Calculated properties

DFT (PBEsol) gives the (110) surface plane of CoFe2 (I4/mmm) (5.9 Å film) a calculated energy band gap of 0.0 eV.

PET-OMat-S (machine-learned potential) gives the point defect Bi_{As} in a sheet of Ni5AsTe2 (1 in 4) a substitution energy of 0.9 eV.